Benchmark for V3B4 (Immm)

Density
- calculated, DFT-PBE: 5.45 g/cm³
- calculated, DFT-PBEsol: 5.541 g/cm³
- calculated, DFT-r2SCAN: 5.51 g/cm³
- expt.: 5.5 g/cm³ (given as specific gravity)
- expt.: 5.44 g/cm³ (D7b, orthorhombic, calculated from the unit cell)
- expt.: 5.46 g/cm³ (X-ray)
- expt.: 5.427 g/cm³ (X-ray density)